DFT results

a parallel bilayer of SnS2 on ZrS2 with its upper layer shifted 1/6 of the cell's long diagonal from AbC CaB stacking, sites lettered from the bottom, anions in capitals, strained to a common lattice, AbC AbC is at 1/3 / r²SCAN+rVV10 (remark: not checked against measurements) / stacking energy relative to AbC AbC 47.63 meV per unit cell / interlayer gap Δz between the interfacial atomic planes 3.386 angstrom / ΔV (top vacuum − bottom vacuum) 71.7 mV
a parallel bilayer of PtSe2 on ZrS2 in AbC CaB stacking, sites lettered from the bottom, anions in capitals, strained to a common lattice / optB86b-vdW (remark: not checked against measurements; sensitive to the choice of valence shells) / stacking energy relative to AbC AbC 91.08 meV per unit cell / interlayer gap Δz between the interfacial atomic planes 3.566 angstrom